DFT results

| Formula | Space group | Functional | Result |
|---|---|---|---|
| monoclinic MnTaSe4 | P2/m | r2SCAN+rVV10 | Fermi-level DOS projected onto Mn 3d orbitals (per eV per Mn atom) 0.31; Fermi-level DOS projected onto Ta 5d orbitals (per eV per Ta atom) 0.62; Fermi-level DOS projected onto Se 4p orbitals (per eV per Se atom) 0.24 |
| tetragonal Sc2RhGa8 | P4/mmm | r²SCAN | occupation n_4p per Ga atom 2.0; occupied Ga 4p band centre relative to E_F -3.93 eV |